{"compound": "Nb1 P3 Ta2", "system": "thin (10-10)-oriented layer, about 10 Å thick ({11-20} on the underlying hexagonal axes)", "method": "r2SCAN+rVV10", "vacuum work function [eV]": 4.22}
{"compound": "ordered Ta0.5Nb0.5N(11-20)", "space_group": "P-6m2", "system": "5.8 Å film", "method": "DFT (LDA)", "vacuum work function [eV]": 4.43}
{"compound": "C1 Nb1 Ta1(11-20)", "space_group": "P3m1", "system": "4.7 Å film", "method": "DFT-PBEsol", "vacuum work function [eV]": 3.60}
{"compound": "LaAsTe", "space_group": "Pnma", "system": "(010) surface, 6.2 Å film", "method": "DFT-PBEsol", "vacuum work function [eV]": 3.92}
{"compound": "Ag1 Pb1(110)", "space_group": "Pm-3m", "system": "12.9 Å film", "method": "DFT-PBE", "vacuum work function [eV]": 3.91}
{"compound": "Al1 Co1", "system": "thin (100)-oriented layer, about 8 Å thick (on the ordered crystal's own axes), with Ga for the outermost Al", "method": "DFT (LDA)", "vacuum work function [eV]": 4.75}
{"compound": "As1 B2 Sb1(11-20)", "space_group": "R3m", "system": "5.3 Å film", "method": "rSCAN", "vacuum work function [eV]": 5.55}
{"compound": "RuAl2", "system": "(10-10) film, about 15 Å thick ({211} on the underlying cubic axes), with Si for the outermost Al", "method": "revPBE", "vacuum work function [eV]": 4.47}
{"compound": "Fe1 Ge1 Mn2(100)", "space_group": "Ama2", "system": "6.2 Å film", "method": "DFT-PBE", "vacuum work function [eV]": 4.57}
{"compound": "Co1 Cu1(11-20)", "space_group": "P-6m2", "system": "8.7 Å film", "method": "DFT (r2SCAN)", "vacuum work function [eV]": 4.49}
{"compound": "Ge2 Ti1(010)", "space_group": "Immm", "system": "3.5 Å film", "method": "DFT-PBE", "vacuum work function [eV]": 4.58}
{"compound": "CoNiSi4", "space_group": "C2/m", "system": "(100) surface, 6.2 Å film", "method": "DFT-PBEsol", "vacuum work function [eV]": 5.06}
{"compound": "As1 Fe2 S2 Sb1(001)", "space_group": "P-1", "system": "10.8 Å film", "method": "DFT-PBEsol", "remark": "doubtful", "vacuum work function [eV]": 4.75}
{"compound": "Ru3Co", "space_group": "Imm2", "system": "(100) surface, 8.0 Å film", "method": "DFT-PBE", "vacuum work function [eV]": 4.19}
{"compound": "Bi1 In1(10-10)", "space_group": "P63/mmc", "system": "14.4 Å film", "method": "PBE+D3(BJ)", "vacuum work function [eV]": 4.04}
{"compound": "Al2 Li1 Rh1(110)", "space_group": "Fm-3m", "system": "8.5 Å film", "method": "DFT-PBE", "vacuum work function [eV]": 3.79}
{"compound": "Co1 P1 W1(010)", "space_group": "Pnma", "system": "7.4 Å film", "method": "BLYP", "vacuum work function [eV]": 4.16}
{"compound": "GeSb2Se4", "space_group": "R3m", "system": "sheet, 2 layers", "method": "DFT (r2SCAN)", "remark": "doubtful", "vacuum work function [eV]": 5.79}
{"compound": "Ge1 P3(10-11)", "space_group": "R-3m", "system": "10.3 Å film", "method": "DFT-PBEsol", "vacuum work function [eV]": 4.48}
{"compound": "H4 Li4 Rh1(001)", "space_group": "I4/m", "system": "8.0 Å film", "method": "DFT-PBEsol", "vacuum work function [eV]": 3.12}
{"compound": "Ti2CoPtSi2", "space_group": "P21/m", "system": "(010) surface, 5.6 Å film", "method": "DFT-PBE", "vacuum work function [eV]": 4.34}
{"compound": "ordered NbTe0.25S0.75Se", "system": "two-dimensional crystal", "method": "DFT (LDA)", "vacuum work function [eV]": 5.14}
{"compound": "Au2 Ca2 Pb1(100)", "space_group": "P4/mbm", "system": "4.0 Å film", "method": "DFT-PBEsol", "vacuum work function [eV]": 3.39}
{"compound": "B1 HfN(001)", "system": "20.4 Å film", "method": "DFT-PBEsol", "vacuum work function [eV]": 2.38, "experiment": "HfN (Fm-3m): work function 3.7 eV"}